Computed values

compound & symmetry & method & mean atomic volume [A^3/atom] \\
\hline
molybdenum arsenide Mo3As & Pm-3n & r²SCAN & 15.0 \\
titanium rhodium telluride Ti6RhTe & Pm-3 & PBE & 16.7 \\